r2SCAN+U gives CsCuO₄W (F4̄3m, No. 216) a formation enthalpy of -1.84 eV atom⁻¹.
r²SCAN gives MoTc6C (P3m1) a shear modulus of elasticity of 123 GPa and a modulus of elasticity in tension of 325 GPa.